When a neutral Ge vacancy (site 4 of 6) in SnGe3 in R3m (32-atom cell, Ge-rich) is calculated with DFT-PBEsol, the energy of formation is 2.2 eV.
We ran N12 on a neutral vacancy on the phosphorus sublattice (site 3 of 4) in In$_8$P$_4$As$_3$Sb in No. 156 (48-atom supercell, referenced to the pure elements) (remark: doubtful: it includes the strain energy of another functional's geometry) and found that its energy of formation is 2.5 eV.
When neutral phosphorus on the indium site (site 1 of 3) in indium gallium phosphide (In$_7$GaP$_8$) in No. 42 (32-atom supercell, referenced to the pure elements) is calculated with SOGGA11, the energy of formation is 2.1 eV.
When neutral tantalum on the tungsten site in intermetallic Ta$_3$W in No. 166 (32-atom supercell, W-rich conditions) is calculated with vdW-DF-C09 (remark: doubtful: it includes the strain energy of another functional's geometry), the energy of formation is 0.1 eV.